First-principles data

1. the reaction Hf(CH3O)(MeCp)2N* → Hf(CH3O)(MeCp)2* + N* on Hf/N-terminated HfN(100): RPBE//rev-vdW-DF2 (remark: this method puts whole depositions too far uphill) reaction energy for separately adsorbed reactants and products 2.59 eV
2. the reaction SiHBr2* → SiBr2* + H* on Si-terminated hexagonal MoSi2(10-11): RPBE//rev-vdW-DF2 (remark: not checked against measurements; the surface itself rearranges; a bond is so stretched that an adsorbate may be little more than its pieces) reaction energy for separately adsorbed reactants and products -0.62 eV
3. dissociation of SiH3CH3* into CH3* and SiH3* on the Si-terminated CoSi2(111) slab precovered by CH2CHCH2 at 6.3 per nm², 1.12 nm² of surface per periodic cell: r2SCAN+rVV10//rev-vdW-DF2 (remark: not checked against measurements; the surface itself rearranges; the layer rearranges into a higher form than its reference, and a lower one may exist; the search may have missed a lower arrangement of the layer) reaction energy for separately adsorbed reactants and products 1.02 eV
4. β-Ga2O3(010) slab hydroxylated with 5.8 terminal and 5.8 bridging OH per nm², reaction O-H* + SiCl4 → O-SiCl3* + HCl (first ligand exchange), calculated in a cell of 1.37 square nanometers: rev-vdW-DF2//r2SCAN+rVV10 (remark: not checked against measurements) reaction energy with reactants and products at infinite separation -0.59 eV, ΔE_rxn (separated reactants → separated products, best site found) -0.66 eV, energy of reaction with all products still adsorbed, relative to the isolated reactants -0.97 eV, energy cost of releasing the product molecule from the surface into the gas phase 0.39 eV
5. reaction CH3OH* → CH3* + OH* on Ru(0001) precovered with 5.9 CH3 per nm², 1.02 nm² of surface per periodic cell: r2SCAN+rVV10//rev-vdW-DF2 (remark: not checked against measurements) reaction energy for separately adsorbed reactants and products -0.71 eV
6. CH3OH* → CH3* + OH* on PF3-precovered Ir(111) (2.9 PF3/nm²), 1.03 nm² of surface per periodic cell: RPBE//rev-vdW-DF2 (remark: not checked against measurements) reaction energy for separately adsorbed reactants and products 0.16 eV
7. α-cristobalite SiO2(101) with a single-silanol density of 4.9 nm⁻², reaction O-GaMe2* + MeNH2 → O-GaMe(NHMe)* + CH4 (co-reactant's ligand exchange; following O-H* + GaMe3 → O-GaMe2* + CH4; the grafted Ga is bonded to one O and one OH of the surface), calculated in a cell of 1.63 square nanometers: rev-vdW-DF2//r2SCAN+rVV10 (remark: not checked against measurements) reaction energy with reactants and products at infinite separation -0.32 eV, ΔE_rxn (separated reactants → separated products, best site found) -0.79 eV, energy of reaction with all products still adsorbed, relative to the isolated reactants -0.43 eV, energy cost of releasing the product molecule from the surface into the gas phase 0.12 eV
8. reaction cyclo[CCHCHCHCH]* → CHCHCHCHC* on Al/Cu-terminated η2-CuAl(001) (axes b < c < a): rev-vdW-DF2 (remark: not checked against measurements) reaction energy for separately adsorbed reactants and products 1.08 eV
9. the reaction H2* + F* → HF* + H* on Al/Rh-terminated RhAl(110) precovered with 9.9 F per nm², 1.01 nm² cell: r2SCAN+rVV10//rev-vdW-DF2 (remark: not checked against measurements; the surface itself rearranges; it may split as it lands; the layer rearranges into a lower form than its reference; the layer has a lower arrangement that the search missed; the search may have missed a lower arrangement of the layer; may include a further rebuilding of the surface) reaction energy for separately adsorbed reactants and products 0.55 eV
10. reaction Ti(N(CH3)2)CpN* → Ti(N(CH3)2)(Cp)* + N* on N/Ti-terminated TiN(100): optB88-vdW//rev-vdW-DF2 (remark: this method puts whole depositions too far uphill) reaction energy for separately adsorbed reactants and products 2.61 eV
11. SiOₓ glass (x = 1.75, simulated as Si40O70), reaction Si-Si + NH3 → Si-NH2 + H-Si of one molecule with one Si-Si bond, Si–Si bond of 2.3 Å selected to give a low product energy, with 3 O and 1 Si around the attacked Si and 3 O plus 1 Si on the leaving Si, at angles of 110°, 110° and 111° to the bond: PBE0-D3(BJ) on r2SCAN+rVV10 geometries (remark: the same calculation in r2SCAN+rVV10 missed its lab check on reaction energies; the glass is a bond-switching model) E(product) − E(empty glass) − E(free molecule) -0.83 eV
12. Si0.5Ge0.5(100)-(2×1) slab with every dimer atom bonded to a single F, etch step H(g) → H (on its neighbour Si), with the surface's Ge-Si parted (the first reaction of H• near the Ge-Si back bond of (*Si)2GeF2; once the site has reacted with 1 F2), near the site: one Si atom starts bonded to Si at 2.35, Ge at 2.39, Ge at 2.39, Ge at 2.40 Å, 1.22 nm² cell: HSE06-D3(BJ)//r2SCAN+rVV10 (remark: not checked against measurements; one random arrangement of the alloy) reaction energy ΔEr from the isolated reactants to the product -0.90 eV